The reaction HF(g) → HF(surface, split or whole) on initially bare amorphous HfO2, after adsorbing 2.5 HF per nm² (1.20 nm² cell) was studied in HSE06//r2SCAN+rVV10 (remark: not checked against measurements; a rebuilt layer, which a real surface needn't reach; one patch of a glass that a learned potential made), where its mean energy of reaction for building up this coverage from zero equals -1.97 eV and its coverage-averaged reaction energy, 0.8 nm⁻² → this coverage equals -1.64 eV.

The reaction O-H* + Hf(NMe2)4 → O-Hf(NMe2)3* + HNMe2 (first ligand exchange) on hydroxylated MgO(111) with 13.1 bridging OH per nm² (0.91 nm² slab cell) was studied in r2SCAN+rVV10 (remark: not checked against measurements), where its reactant adsorption energy (negative if bound) equals -1.07 eV, its overall reaction energy, from separated reactants to separated products equals -1.98 eV, its reaction energy at the most stable site found, from separated reactants to separated products equals -2.05 eV and its pre-desorption reaction energy, from separated reactants to adsorbed products equals -1.98 eV.

Within r2SCAN + Boltzmann transport, LuSi (space group Cmcm, no. 63) (remark: this method missed its lab check) is found to have a λ_a at 295 K, electron mean free path from (ρλ)_a/ρ_ph,a of 9.12 nm, an electron mean free path λ along b at 295 K, from the ρλ product and the phonon-limited resistivity of 10.2 nm, an electron mean free path λ along c at 295 K, from the ρλ product and the phonon-limited resistivity of 8.04 nm, a current-weighted average electronic mean free path in the a direction at 295 K of 9.18 nm, a current-weighted electron MFP along b at 295 K of 10.5 nm and a current-weighted electron MFP along c at 295 K of 8.76 nm.

an isolated neutral C–Cs atom pair (spin treatment: unrestricted, state: lowest found) was studied in scalar-relativistic Hartree-Fock (remark: unlike r2SCAN's), where its number of unpaired electrons (n_α − n_β) at r = 1.8 Å equals 3.

Within r2SCAN with HSE06 band edges + a polaron self-interaction correction, Be substituting for Ga (BeGa) in ZnInGaO4 (space group R3m, no. 160) (remark: this method missed its lab check on levels) is found to have a zero-phonon transition energy for electron capture by the q = 0 defect of 1.53 eV, a Franck–Condon shift for electron capture at charge 0 of 0.88 eV, an average vibrational quantum for electron capture by a centre of charge 0 of 50 meV, a lower-bound Huang-Rhys factor for capture of an electron by the defect with charge 0 of 17.6, a classical NMP barrier (e⁻ capture, initial charge state 0) of 0.12 eV and a photoluminescence linewidth at room temperature for recombination of a conduction-band electron with the defect in charge state 0 of 0.57 eV.

Within binary-encounter-Bethe (BEB) theory on Hartree-Fock orbitals with an ωB97M-V threshold, gaseous BrF4 (name: bromine tetrafluoride) (remark: not checked against measurements) is found to have a Maxwellian-averaged ionization rate coefficient at an electron temperature of 2 eV of 1.4e-17 m³/s, a Maxwellian-averaged ionization rate coefficient at an electron temperature of 3 eV of 2.2e-16 m³/s, a Maxwellian-averaged ionization rate coefficient at an electron temperature of 5 eV of 2.7e-15 m³/s and a Maxwellian-averaged ionization rate coefficient at an electron temperature of 10 eV of 2.4e-14 m³/s.

The initial uptake of MoCl5 with no inhibitor on bare Mo(110) versus α-cristobalite SiO2(101) with 4.9 single silanols per nm² (precursor at 10 Pa) was studied in transition-state theory on r2SCAN+rVV10 (no better than guessing on published processes) (remark: this method missed its lab check on sticking probabilities; first steps on ideal surfaces, not a film's selectivity; this approach missed its lab check on selectivity; uptake on Mo(110) may be too high; uptake on hydroxylated cristobalite may be too high), where its log10 of the uptake rate on Mo(110) over that on hydroxylated cristobalite (250 °C) equals 0.0, its log10 of the uptake rate on Mo(110) over that on hydroxylated cristobalite (400 °C) equals 0.0 and its log10 of the uptake rate on Mo(110) over that on hydroxylated cristobalite (550 °C) equals 0.2.

The nearest metal to an H on metal at interstitial H (charge -1) in amorphous In-Ga-Zn-O (In:Ga:Zn = 3:2:1) was studied in LAK on r2SCAN geometries (remark: such values missed their lab check, which had only other elements; a learned potential made the glass; some sites aren't minima in HSE06; most sites probably have a lower form), where its average magnitude of C_Q = e²qQ/h for ¹¹⁵In over 4 sites where the species is In equals 278 MHz, its magnitude of the ¹¹⁵In NQCC C_Q, lowest of 4 In-occupied sites equals 179 MHz, its largest absolute ¹¹⁵In quadrupole coupling constant C_Q among 4 sites where the atom is In equals 468 MHz and its variability (1 SD) in the magnitude of the ¹¹⁵In QCC (C_Q) across 4 In-occupied sites equals 131 MHz.

Pca2₁ ZrO2 with 6.25% Ge on the cation sites ((111)-oriented film at +1% biaxial strain, single Zr30Ge2O64 special quasirandom structure) was studied in r2SCAN+rVV10, where its average effective coordination number of Ge equals 5.5, its average bond length of Ge equals 1.917 angstrom, its average effective coordination number of Zr equals 6.4, its average bond length of Zr equals 2.136 angstrom, its average effective coordination number of O equals 3.2 and its average bond length of O equals 2.116 angstrom.

Within optB86b-vdW on r2SCAN geometries, vacancy-mediated migration of Cu in MoSi2 (space group I4/mmm, no. 139) (Mo-site substitutional–vacancy pair, vacancy also on the Mo site) (remark: not checked against measurements; may not be converged with the cell's size) is found to have an impurity–vacancy binding energy (positive if attractive) of 0.26 eV.

The reaction [C8H17S]* + Mo(CO)6 → [C8H17S]Mo(CO)5* + CO at a full inhibitor layer of 1-octanethiol (bound by OctSH + OH* → C8H17S* + H2O; 4.5 per nm²), less one molecule per cell, on amorphous Al2O3 with 7.2 OH per nm² (1.11 nm² cell) was studied in rev-vdW-DF2//r2SCAN+rVV10 (remark: not checked against measurements; an unconfirmed saddle; one patch of a glass that a learned potential made; the slab has a lower form), where its transition-state energy relative to the separated reactants equals 2.23 eV and its E_a from the adsorbed state equals 2.62 eV.

Within r2SCAN+rVV10, the noncentrosymmetric orthorhombic Pca2₁ polymorph of ZrO2 ((001)-oriented film, ε = +2% (biaxial), monodomain, x1 along the long cell axis, x3 along P referenced to fluorite) (remark: not checked against measurements) is found to have a stiffness coefficient C44 of 83 GPa, a stiffness coefficient C55 of 71 GPa and a stiffness coefficient C66 of 102 GPa.